We ran r²SCAN+D3(BJ) on a neutral vacant bromine site (site 2 of 2) in Br2I2Pt [P-1] (30 atoms per supercell) and found that its average outward breathing displacement of the defect's nearest neighbours is 0.074 Å and its max. displacement of host atoms is 0.186 Å.

When a neutral native oxygen interstitial in La6O12Zr [R-3] (38-atom supercell, referenced to the pure elements) is calculated with hybrid DFT (HSE06) (remark: doubtful: it includes the strain energy of another functional's geometry), the formation energy is 0.0 eV.

When Br4CuGa [I-4] is calculated with WC (remark: doubtful: it includes the strain energy of another functional's geometry), the enthalpy of formation is -0.8 eV per atom.

We ran PET-OMat-S (machine-learned potential) on an arsenic-for-germanium substitution in GaGeMn [P4/nmm] (1/8 substitution) and found that its substitution energy is 0.1 eV.

We ran LC-ωPBE on CaCu4MgSe6Si2Te2 [Cm] and found that its calculated energy band gap is 6.5 eV.

When a zirconium-for-hafnium substitution in Hf2PdSi2 [P4/mbm] (1/12 substitution) is calculated with DFT (PBEsol), the substitution energy is -0.2 eV.

We ran DFT (r2SCAN) on a neutral native magnesium interstitial in Hg4MgTe5 [Cm] (30 atoms per supercell) and found that its max. displacement of host atoms is 0.718 Å.

We ran PET-OMAD-S (machine-learned potential) on Ba3Pb4Zn2 [C2/m] and found that its volume is 34 Å³/atom.

When a (10-10) surface slab of triiron aluminide (approximately 9 Å in thickness, {10-10}-oriented in the parent hexagonal frame, ruthenium in place of the outermost iron) is calculated with DFT (r2SCAN) (remark: doubtful), the electron work function is 4.6 eV.

We ran hybrid DFT (HSE06) on AlBaSn3SrZn4 [I2_12_12_1] (remark: doubtful) and found that its average DOS within approximately ±0.4 eV of the Fermi level is 0.187 states/eV per atom.

We ran hybrid DFT (HSE06) on an indium-for-antimony substitution in AgCu2Sb2Sr [P-3m1] (1/8 substitution) and found that its substitution energy is 0.5 eV.

We ran DFT (LDA) on iron at a substitutional site in hcp elemental ruthenium [P6_3/mmc] (1/36 substitution) (remark: doubtful: it includes the strain energy of another functional's geometry) and found that its substitution energy is 0.3 eV.

We ran SOGGA on Cd2Mg2S3Te [Cm] and found that its polycrystalline shear wave velocity is 1.956 km/s and its θ_D^el is 222.4 K.

When a neutral native nitrogen interstitial in N2Y3 [R-3m] (35 atoms per supercell) is calculated with r²SCAN+SOC, the average DOS within approximately ±0.4 eV of the Fermi level is 0.493 states/eV per atom.

When La4Mn2Ni3Pt3Si8 [C2] is calculated with N12, the average DOS within approximately ±0.4 eV of the Fermi level is 0.607 states/eV per atom, the spin polarisation of the electronic states near the Fermi level is -2.34 % and the highest spin magnetic moment among all atomic sites is 2.634 μ_B.

We ran DFT (PBEsol) on a neutral vacant oxygen site (next to 1 Mg and 2 Si) in a sheet of MgO6Si2Sn (30 atoms per supercell) (remark: doubtful) and found that its VBM depth below vacuum is 3.5 eV.